{"formula": "monoclinic ordered K₁.₅Na₀.₅PtO₃", "sg": "C2/m, #12", "xc": "r2SCAN", "electron effective mass at 20° from the a axis [mₑ]": 1.5, "effective electron mass in the b direction [mₑ]": 2.5, "effective electron mass at 20° to the ab-plane normal [mₑ]": 10}
{"formula": "triclinic Ca₅Cu₂Ir₂O₁₂", "sg": "P1, #1", "xc": "r2SCAN", "effective electron mass at 3° to the ab-plane normal [mₑ]": 3.5, "electron effective mass at 3° from the a axis [mₑ]": 5.2}
{"formula": "rhombohedral Y₂SeF₄", "sg": "R3̄m, #166", "xc": "r2SCAN", "mn* parallel to the (001) plane [mₑ]": 0.58, "c-axis electron effective mass [mₑ]": 0.52}
{"formula": "C10H15NO3", "sg": "P21", "xc": "r²SCAN+rVV10", "effective electron mass in the b direction [mₑ]": 2.1}
{"formula": "triclinic C₁₆H₂₀Cl₂CuN₄O₁₀", "sg": "P1̄, #2", "xc": "r²SCAN+rVV10", "effective electron mass along a direction 3° from [010] [mₑ]": 25}
{"formula": "rhombohedral Pb₃EuI₈", "sg": "R3̄m, #166", "xc": "r²SCAN+rVV10", "mn* parallel to the (001) plane [mₑ]": 0.28, "c-axis electron effective mass [mₑ]": 16}
{"formula": "wurtzite-derived Mg₂PN₃", "xc": "r2SCAN", "effective electron mass in the b direction [mₑ]": 0.38, "conduction-band effective mass along a [mₑ]": 0.40, "c-axis electron effective mass [mₑ]": 0.44}
{"formula": "orthorhombic CaYCuSeS₂", "sg": "Cmcm, #63", "xc": "r2SCAN", "conduction-band effective mass along a [mₑ]": 0.39, "c-axis electron effective mass [mₑ]": 1.2, "effective electron mass in the b direction [mₑ]": 2.0}
{"formula": "Cs3Dy2TmSe6", "sg": "C2/m", "xc": "r²SCAN+rVV10", "effective electron mass in the b direction [mₑ]": 0.42, "conduction-band effective mass along a [mₑ]": 0.42, "effective electron mass along c* [mₑ]": 0.55}
{"formula": "Sc(ClO4)2(OH)·H2O", "sg": "P21/c", "xc": "r²SCAN+rVV10", "electron eff. mass (17° off the (100) normal) [mₑ]": 9.8}
{"formula": "tetragonal Ba₂TmO₃Cl", "sg": "P4/nmm, #129", "xc": "r2SCAN", "mn* parallel to the (001) plane [mₑ]": 0.53, "c-axis electron effective mass [mₑ]": 2.6}
{"formula": "Rb2ReO2F4", "sg": "Cmc21", "xc": "r2SCAN", "conduction-band effective mass along a [mₑ]": 7.4}
{"formula": "Cs3NaCu2Cl6", "sg": "P-3m1", "xc": "r²SCAN+rVV10", "mn* parallel to the (001) plane [mₑ]": 0.59, "c-axis electron effective mass [mₑ]": 0.68}
{"formula": "triclinic C₂₆H₂₈CoN₆O₈", "sg": "P1̄, #2", "xc": "r²SCAN+rVV10", "electron effective mass along a direction 5° from [11̄1̄] [mₑ]": 8.8, "electron effective mass along a direction 32° from [011̄] [mₑ]": 13, "electron effective mass at 18° from the a axis [mₑ]": 30}
{"formula": "monoclinic PbFeCl₅", "sg": "C2/c, #15", "xc": "r²SCAN+U+rVV10", "electron effective mass at 3° from the a axis [mₑ]": 29, "effective electron mass in the b direction [mₑ]": 44}
{"formula": "orthorhombic La₃BiO₇", "sg": "Cmcm, #63", "xc": "r2SCAN", "effective electron mass in the b direction [mₑ]": 0.74, "c-axis electron effective mass [mₑ]": 0.96, "conduction-band effective mass along a [mₑ]": 1.0}
{"formula": "triclinic Li₃Mn₂(HP₂O₇)(P₂O₇)", "sg": "P1, #1", "xc": "r²SCAN+U", "effective mass of electrons (13° from the normal to the a–c plane) [mₑ]": 0.59, "electron effective mass at 12° from the a axis [mₑ]": 0.63, "effective electron mass at 6° to the ab-plane normal [mₑ]": 0.75}
{"formula": "orthorhombic Rb₂MnTiS₄", "sg": "Fddd, #70", "xc": "r²SCAN+rVV10", "conduction-band effective mass along a [mₑ]": 1.2, "effective electron mass in the b direction [mₑ]": 3.5}
{"formula": "rhombohedral Na₂BaSr₂Sn₂", "sg": "R3̄m, #166", "xc": "r2SCAN", "mn* parallel to the (001) plane [mₑ]": 0.76, "c-axis electron effective mass [mₑ]": 0.28}
{"formula": "NaZn2(SeO3)2(OH)", "sg": "Pnma", "xc": "r2SCAN", "effective electron mass in the b direction [mₑ]": 0.94, "conduction-band effective mass along a [mₑ]": 1.3, "c-axis electron effective mass [mₑ]": 2.7}
{"formula": "monoclinic RhV₃O₉", "sg": "C2/c, #15", "xc": "r2SCAN", "electron effective mass along a direction 5° from [101̄] [mₑ]": 0.85, "effective electron mass in the b direction [mₑ]": 1.4, "electron effective mass along a direction 18° from [101] [mₑ]": 2.1}
{"formula": "monoclinic Ca₂NiH₄", "sg": "C2/c, #15", "xc": "r2SCAN", "effective electron mass at 26° to the ab-plane normal [mₑ]": 1.2, "effective electron mass in the b direction [mₑ]": 1.8, "electron effective mass along a direction 6° from [101̄] [mₑ]": 2.3}
{"formula": "LaAc(AsO4)2", "sg": "I-4m2", "xc": "r2SCAN", "mn* parallel to the (001) plane [mₑ]": 0.55, "c-axis electron effective mass [mₑ]": 0.49}
{"formula": "Pt3V2S8", "sg": "Pbam", "xc": "r2SCAN", "c-axis electron effective mass [mₑ]": 0.30, "effective electron mass in the b direction [mₑ]": 5.0, "conduction-band effective mass along a [mₑ]": 7.0}
{"formula": "Sr3Pb(CO3)4", "sg": "R32", "xc": "r2SCAN", "mn* parallel to the (001) plane [mₑ]": 4.0, "c-axis electron effective mass [mₑ]": 10}
{"formula": "orthorhombic UBrCl₂", "sg": "Cmcm, #63", "xc": "r²SCAN+rVV10", "effective electron mass in the b direction [mₑ]": 1.0, "conduction-band effective mass along a [mₑ]": 1.1, "c-axis electron effective mass [mₑ]": 1.4}
{"formula": "Li2Sc2USe6", "sg": "C2/m", "xc": "r2SCAN", "conduction-band effective mass along a [mₑ]": 3.1, "effective electron mass in the b direction [mₑ]": 3.2}
{"formula": "orthorhombic Fr₂Li₂HfTe₄", "sg": "C222, #21", "xc": "r²SCAN+rVV10", "conduction-band effective mass along a [mₑ]": 0.70, "c-axis electron effective mass [mₑ]": 0.97, "effective electron mass in the b direction [mₑ]": 2.9}
{"formula": "orthorhombic Nb₃Cl₇", "sg": "Cmce, #64", "xc": "r2SCAN", "c-axis electron effective mass [mₑ]": 14, "effective electron mass in the b direction [mₑ]": 14, "conduction-band effective mass along a [mₑ]": 36}
{"formula": "C36H30N4", "sg": "P-1", "xc": "r²SCAN+rVV10", "effective electron mass along a direction 6° from [010] [mₑ]": 2.1, "electron effective mass at 2° from the a axis [mₑ]": 22}
{"formula": "orthorhombic BaMg₂Ti₂O₇", "sg": "Imm2, #44", "xc": "r2SCAN", "conduction-band effective mass along a [mₑ]": 0.92, "c-axis electron effective mass [mₑ]": 11, "effective electron mass in the b direction [mₑ]": 19}
{"formula": "monoclinic Na₂CaZrO₄", "sg": "P2/m, #10", "xc": "r2SCAN", "effective electron mass in the b direction [mₑ]": 0.64, "conduction-band effective mass along the [101] axis [mₑ]": 1.9, "conduction-band effective mass along the [101̄] axis [mₑ]": 5.0}